DFT results

Calculations on W2S3Se [P3m1] (at 4.5 GPa) with PBE+D3(BJ) yield a static dielectric constant ε_0 of 13.2.
With PET-OMat-S (machine-learned potential), we obtain for cubic GaRu2Al [Fm-3m] (lattice parameters set to GaNi2Al values) (remark: without LO-TO splitting) a highest-frequency Γ mode without LO–TO splitting of 380 cm-1.